Computed values

Within r2SCAN ΔSCF on r2SCAN+rVV10 geometries, a C atom (in C16H36MgN4; bonded to H, N and 2 C; one of 4 alike) of reacted bis(N,N'-diisopropylacetamidinato)magnesium (turned into C16H36MgN4 (with H2 from the slab, on O)) on (101) surface of α-cristobalite SiO2 with a single-silanol density of 4.9 nm⁻² (surface coverage 0.61 nm⁻²) (remark: not checked against measurements; other products may be lower) is found to have a core-level C 1s binding-energy shift (relative to C bonded to H, N and 2 C in gaseous Mg(iPr-amd)2) of 1.02 eV, an initial-state part of the C 1s shift (relative to C bonded to H, N and 2 C in gaseous Mg(iPr-amd)2) of 1.59 eV and a final-state (screening) part of the C 1s shift (relative to C bonded to H, N and 2 C in gaseous Mg(iPr-amd)2) of -0.57 eV.
Within RPBE ΔSCF on r2SCAN+rVV10 geometries, a C atom (in C6H5S; bonded to H and 2 C, and to O of the surface) of reacted PhSH (split into C6H5S (on O and Ru) and H (on Ru)) on O(2×2)/Ru(0001) surface with hcp-site O at 1/4 ML coverage (surface coverage 0.99 nm⁻²) (remark: not checked against measurements; other products may be lower) is found to have a core-level C 1s binding-energy shift (relative to C bonded to H and 2 C in gaseous PhSH, 1.39 and 1.40 Å from its heavy neighbours, after adding the adsorbate-free surface's work function) of 0.45 eV.